According to r²SCAN+rVV10, Mg2BaP2 (space group #164) has an elastic shear modulus of 41.6 GPa, a Young's modulus E of 100 GPa, a Poisson coefficient of 0.20, a crystallographic density D_x of 3.31 g/cm^3, a hydrostatic bulk modulus of 56.2 GPa and a universal anisotropy factor A_U of 0.19.
According to DFT-r2SCAN, Pd4HfCa3 (space group #123) has an elastic shear modulus of 29.6 GPa, a Young's modulus E of 78.4 GPa, a Poisson coefficient of 0.32, a crystallographic density D_x of 7.24 g/cm^3, a hydrostatic bulk modulus of 74.5 GPa and a universal anisotropy factor A_U of 0.17.
According to DFT-r2SCAN, Fe6YGe6 (space group #191) has an elastic shear modulus of 82.2 GPa, a Young's modulus E of 203 GPa, a Poisson coefficient of 0.24, a crystallographic density D_x of 7.68 g/cm^3, a hydrostatic bulk modulus of 127 GPa and a universal anisotropy factor A_U of 0.31.
According to DFT-r2SCAN, AuAgYLa (space group #216) has an elastic shear modulus of 19.3 GPa, a Young's modulus E of 53.2 GPa, a Poisson coefficient of 0.38, a crystallographic density D_x of 8.71 g/cm^3, a hydrostatic bulk modulus of 72.6 GPa and a universal anisotropy factor A_U of 0.09.
At the DFT-r2SCAN level, MgHfPd2 (space group Fm-3m) shows an elastic shear modulus of 45.1 GPa, a Young's modulus E of 122 GPa, a Poisson coefficient of 0.35, a crystallographic density D_x of 10.2 g/cm^3, a hydrostatic bulk modulus of 140 GPa and a universal anisotropy factor A_U of 0.40.
At the DFT-r2SCAN level, Mn6CaAs4 (space group #187) shows an elastic shear modulus of 46.8 GPa, a Young's modulus E of 113 GPa, a Poisson coefficient of 0.21, a crystallographic density D_x of 5.85 g/cm^3, a hydrostatic bulk modulus of 65.2 GPa and a universal anisotropy factor A_U of 0.03.
At the r²SCAN+rVV10 level, indium monosulfide (space group #194) shows an elastic shear modulus of 17.2 GPa, a Young's modulus E of 43.4 GPa, a Poisson coefficient of 0.26, a crystallographic density D_x of 4.64 g/cm^3, a hydrostatic bulk modulus of 25.9 GPa and a universal anisotropy factor A_U of 1.5. In the lab, InS (orthorhombic, Pnnm) shows a density of 5.2 g/cm³ (298 K).
At the r²SCAN+rVV10 level, Sn3Sr14As12 (space group #146) shows an elastic shear modulus of 26.7 GPa, a Young's modulus E of 66.2 GPa, a Poisson coefficient of 0.24, a crystallographic density D_x of 4.85 g/cm^3, a hydrostatic bulk modulus of 42.4 GPa and a universal anisotropy factor A_U of 0.14.
At the DFT-r2SCAN level, Zn2Ir2RuMgY3 (space group #38) shows an elastic shear modulus of 41.5 GPa, a Young's modulus E of 111 GPa, a Poisson coefficient of 0.33, a crystallographic density D_x of 8.67 g/cm^3, a hydrostatic bulk modulus of 109 GPa and a universal anisotropy factor A_U of 0.63.
At the r²SCAN+U level, CuFe2As2O10H2 (space group #2) shows an elastic shear modulus of 44.6 GPa, a Young's modulus E of 111 GPa, a Poisson coefficient of 0.24, a crystallographic density D_x of 4.34 g/cm^3, a hydrostatic bulk modulus of 65.9 GPa and a universal anisotropy factor A_U of 0.82.
According to DFT-r2SCAN, IrTi2Si2 (space group #127) has an elastic shear modulus of 127 GPa, a Young's modulus E of 313 GPa, a Poisson coefficient of 0.23, a crystallographic density D_x of 7.84 g/cm^3, a hydrostatic bulk modulus of 190 GPa and a universal anisotropy factor A_U of 0.14.
According to r²SCAN+rVV10, Y3SnTe2 (space group Immm) has an elastic shear modulus of 38.1 GPa, a Young's modulus E of 95.0 GPa, a Poisson coefficient of 0.25, a crystallographic density D_x of 6.02 g/cm^3, a hydrostatic bulk modulus of 62.8 GPa and a universal anisotropy factor A_U of 1.4.
According to DFT-r2SCAN, B2 PdLi has an elastic shear modulus of 31.5 GPa, a Young's modulus E of 83.8 GPa, a Poisson coefficient of 0.33, a crystallographic density D_x of 7.26 g/cm^3, a hydrostatic bulk modulus of 82.1 GPa and a universal anisotropy factor A_U of 0.90.
At the DFT-r2SCAN level, Co3Ni2S8 (space group #186) shows an elastic shear modulus of 48.6 GPa, a Young's modulus E of 127 GPa, a Poisson coefficient of 0.30, a crystallographic density D_x of 4.71 g/cm^3, a hydrostatic bulk modulus of 107 GPa and a universal anisotropy factor A_U of 0.15.
At the DFT-r2SCAN level, InMgCa (space group #62) shows an elastic shear modulus of 18.9 GPa, a Young's modulus E of 48.6 GPa, a Poisson coefficient of 0.28, a crystallographic density D_x of 3.61 g/cm^3, a hydrostatic bulk modulus of 36.4 GPa and a universal anisotropy factor A_U of 1.0.
At the DFT-r2SCAN level, CaO3 (space group #41) shows an elastic shear modulus of 29.0 GPa, a Young's modulus E of 77.8 GPa, a Poisson coefficient of 0.34, a crystallographic density D_x of 3.03 g/cm^3, a hydrostatic bulk modulus of 79.3 GPa and a universal anisotropy factor A_U of 0.88.
At the DFT-r2SCAN level, La8Rh5Ir (space group I-4) shows an elastic shear modulus of 18.0 GPa, a Young's modulus E of 49.3 GPa, a Poisson coefficient of 0.37, a crystallographic density D_x of 8.30 g/cm^3, a hydrostatic bulk modulus of 62.5 GPa and a universal anisotropy factor A_U of 0.46.
At the DFT-r2SCAN level, AlScGe2 (space group #139) shows an elastic shear modulus of 46.0 GPa, a Young's modulus E of 116 GPa, a Poisson coefficient of 0.26, a crystallographic density D_x of 5.10 g/cm^3, a hydrostatic bulk modulus of 78.5 GPa and a universal anisotropy factor A_U of 0.84.
At the DFT-r2SCAN level, CaPt2ZnGa (space group I-4m2) shows an elastic shear modulus of 23.2 GPa, a Young's modulus E of 65.0 GPa, a Poisson coefficient of 0.40, a crystallographic density D_x of 10 g/cm^3, a hydrostatic bulk modulus of 101 GPa and a universal anisotropy factor A_U of 0.35.
At the DFT-r2SCAN level, Fe2LaSiP (space group #107) shows an elastic shear modulus of 68.3 GPa, a Young's modulus E of 165 GPa, a Poisson coefficient of 0.21, a crystallographic density D_x of 6.19 g/cm^3, a hydrostatic bulk modulus of 89.4 GPa and a universal anisotropy factor A_U of 1.2.
According to DFT-r2SCAN, Al2Ni4LaCa2 (space group #12) has an elastic shear modulus of 27.3 GPa, a Young's modulus E of 72.5 GPa, a Poisson coefficient of 0.33, a crystallographic density D_x of 4.92 g/cm^3, a hydrostatic bulk modulus of 69.3 GPa and a universal anisotropy factor A_U of 0.67.
At the DFT-r2SCAN level, Pt5YGe (space group #123) shows an elastic shear modulus of 71.2 GPa, a Young's modulus E of 190 GPa, a Poisson coefficient of 0.34, a crystallographic density D_x of 15.9 g/cm^3, a hydrostatic bulk modulus of 193 GPa and a universal anisotropy factor A_U of 0.36.
At the r²SCAN+U level, CaTi2O4-type iron chromite shows an elastic shear modulus of 91.2 GPa, a Young's modulus E of 239 GPa, a Poisson coefficient of 0.31, a crystallographic density D_x of 5.54 g/cm^3, a hydrostatic bulk modulus of 209 GPa and a universal anisotropy factor A_U of 0.77. Measurements on FeCr2O4 (Fd-3m) find a bulk modulus of 203.7 GPa (298 K, adiabatic). Measurements on FeCr2O4 (Fd-3m) find a density of 4.97 g/cm³ (293 K). Measurements on FeCr2O4 (chromite, spinel, Fd-3m) find a shear modulus of 104.9 GPa (single crystal, 298 K).
According to DFT-r2SCAN, Al2Mg10Ba (space group #69) has an elastic shear modulus of 28.6 GPa, a Young's modulus E of 69.1 GPa, a Poisson coefficient of 0.21, a crystallographic density D_x of 2.32 g/cm^3, a hydrostatic bulk modulus of 39.3 GPa and a universal anisotropy factor A_U of 0.20.